Computed values

hcp Tb (P6_3/mmc, #194) by r²SCAN+D3 (remark: 4f moments left out) -> spin moment of Tb 0.21 μB [experiment: ordered moment 9.5 μB (hcp, for Tb, neutron diffraction)]